Simulation summary

| formula | symmetry | case | theory | remark | surface formation energy [J/m²] |
|---|---|---|---|---|---|
| ScInS3 | C2/m | (010)-oriented surface | DFT-r2SCAN | - | 0.49 |
| YAG (YAG) | - | (100)-oriented surface | DFT-r2SCAN | may be polar | 2.56 |
| Cu2CdIn2Se5 | Cm | (312) surface | r2SCAN+rVV10 | - | 0.53 |
| β-barium orthotitanate | - | (001)-oriented surface | r2SCAN+rVV10 | - | 0.81 |
| Dy2AsS | Pmmn | (010) surface | r2SCAN+rVV10 | - | 0.90 |
| ScZn8Si7Sb16 | I-4 | (102)-oriented surface | DFT-r2SCAN | - | 0.63 |
| τ-boride Co21Al2B6 | - | (110)-oriented surface | DFT-r2SCAN | - | 2.59 |
| K3Bi2I6Br3 | P21/c | (100) surface | r2SCAN+rVV10 | - | 0.19 |